band alignment (HSE06, as a correction to r2SCAN+rVV10) predicts that CsMgPrTe$_{3}$ (010) [Cmcm, no. 63] (against: GaAs) (remark: 4f levels left out) has an electron injection barrier from GaAs at the most stable face (HSE06) of 2.44 eV, a HSE06 valence band offset (hole barrier) from GaAs at the most stable surface of -1.62 eV and a lowest carrier injection barrier from GaAs calculated with the HSE06 hybrid functional of -1.62 eV.
band alignment (HSE06, as a correction to r2SCAN+rVV10) predicts that GeO$_{6}$Si$_{2}$ (100) [P4$_{2}$/mnm, no. 136] (against: GaAs) (remark: about 0.8 eV more on a face of like energy) has an electron injection barrier from GaAs at the most stable face (HSE06) of 0.17 eV and a lowest carrier injection barrier from GaAs calculated with the HSE06 hybrid functional of 0.17 eV.